Simulation summary

Compound	Symmetry	Case	Theory	Remark	Result
2H-molybdenum ditelluride	P6₃/mmc, #194	beryllium at the molybdenum position, atoms exchanged with reservoirs of the pure elements	HSE	not converged with the cell's size; a hybrid suits this metal reservoir poorly; not checked against measurements	E_f(q = 0, E_F = E_VBM) 3.00 eV
carbon	Fd3̄m, #227	pair made of nitrogen at a substitutional site and nitrogen at a substitutional site, q = +1, S = 1/2, approximately D_3d symmetry	r2SCAN on HSE06 geometries	-	total spin population on the C atoms 0.16 electrons; total spin population on the N atoms 0.84 electrons